Within r2SCAN+rVV10, YIn3Se4 (R-3m) is found to have a m* of holes parallel to the (001) plane of 0.78 m₀ and a hole effective mass along [001] of 0.089 m₀.
AsNSr₃ (Imma, No. 74) was studied in r2SCAN + spin-orbit coupling, where its r2SCAN+SOC band gap equals 0.99 eV.